First-principles data

According to optB88-vdW//rev-vdW-DF2, the CH<sub>2</sub>CF<sub>2</sub>/Ir(100) adsorption system (remark: the same calculation in rev-vdW-DF2 missed its lab check) has a binding energy to the surface (negative if bound) of -1.65 eV and a formation energy taking CH<sub>4</sub>(g), HF(g) and H<sub>2</sub>(g) as reference states of 2.02 eV.
At the HSE06-D3//r2SCAN+rVV10 level, O3 adsorbed on Ge(111), with one H on each top Ge atom (coverage 0.80 per nm², intact) (remark: not checked against measurements; at best metastable, as a reacted form is lower in r2SCAN+rVV10) shows a ΔE<sub>ads</sub> (negative means binding) of -0.43 eV.